Calculated properties

- Fr2PtH4 (I4/mmm): HSE06 hybrid DFT B0 12 GPa
- VCo5Cu2 (I4/mmm): WC (remark: doubtful) net magnetic moment μ 0.59 μ_B/atom
- La2NiPtGa4Al8 (I4/mmm): PET-OMat-S (machine-learned potential) (remark: without LO-TO splitting) highest-frequency Γ mode without LO–TO splitting 340 cm-1
- NiAuAgIn (F-43m): DFT (PBEsol) calculated band gap 0.00 eV
- CaIrPb2 (Cmcm), +1% biaxial strain in the (001) plane: vdW-DF-cx density of states within about 0.2 eV of the Fermi energy 0.518 states/eV per atom
- Pd2Si (P-62m), -3% biaxial strain in the (11-20) plane, other dimensions held: r2SCAN meta-GGA density of states within about 0.2 eV of the Fermi energy 0.184 states/eV per atom, energy difference ΔE with respect to the unstrained lattice 35.20 meV atom⁻¹, ⟨σ∥⟩ (tension positive) -14.54 GPa
- Fe4Pt6CoNi (P4/mmm), at 8 GPa: r2SCAN meta-GGA density of states within about 0.4 eV of the Fermi energy 0.714 states/eV per atom, electron spin polarization in an energy window around EF -56.40 %, max. atomic spin moment ms 3.231 Bohr magnetons
- MgV2P2O10 (C2/m), +2% uniaxial strain along [010]: HSE06 hybrid DFT calculated band gap 3.68 eV
- Ti2Nb3CrN6 (P3m1), on the lattice of Hf2Nb3CrN6: OFR2 density of states within about 0.4 eV of the Fermi energy 0.464 states/eV per atom, electron spin polarization in an energy window around EF 2.68 %, max. atomic spin moment ms 2.535 Bohr magnetons
- AuAlOSe (P4/nmm): r2SCAN+rVV10 V/N 15.6 Å^3/atom
- SrAsH (R3m), +1.5% biaxial strain in the (0001) plane, other dimensions held: vdW-DF-cx hole effective mass mh* harmonically averaged over directions 0.236 mₑ, energy difference ΔE with respect to the unstrained lattice 2.821 meV atom⁻¹, ⟨σ∥⟩ (tension positive) 1.343 GPa
- B2PAs (R3m), +1.2% biaxial strain in the (10-10) plane: GLLB-SC hole effective mass mh* harmonically averaged over directions 0.259 mₑ